{"formula": "SiO₂(101) (α-cristobalite, 4.9 single silanols/nm²)", "case": "band of the Si-O stretch of OH bonded to Si (the higher in wavenumber of 2 such; one mode per cell) at the reacting site before the step O-Hf(C5H5)(NMe2)2* → O-HfH(C5H5)(NMe2)* + MeN=CH2 (earlier: HfCp(NMe2)3 binds at O-H and loses NMe2 as HNMe2), computational cell 1.6 nm² in area", "xc": "rev-vdW-DF2", "remark": "such values missed their lab check in r2SCAN+rVV10", "harmonic vibrational frequency [1/cm]": 946}
{"formula": "unsupported 2-cation-layer (111) slab cleaved from ferroelectric o-HfO₂ (Pca21)", "case": "polarization along c, fluorine substituted for oxygen 2:1 on both surfaces, 4 O replaced per surface per 45 Å² cell", "xc": "HSE06 on r2SCAN+rVV10 geometries", "remark": "this method missed its lab check; it may have no barrier to the lower form; only metastable; the k-mesh can miss a band edge", "ionisation energy from the bulk band edge (polarisation's positive face) [eV]": 10.71, "ionization energy from the bulk VBM at the negative polar surface [eV]": 11.15}